* PdTaY2S6 (#2): r²SCAN+rVV10 (remark: the magnetic order is undecided) max. atomic moment 0.17 Bohr magnetons, magnetization 0.01 T, magnitude of the spin polarisation P at the Fermi energy 37 %
* ZnPdMn (#123), (110) surface: DFT-r2SCAN surface energy σ 1.53 J/m²
* RbPO3 (#1): an optimally tuned hybrid with spin-orbit coupling computed energy band gap 9.19 eV
* Hg3AsS4Cl (#186): DFT-HSE06 computed direct gap Eg^dir 2.73 eV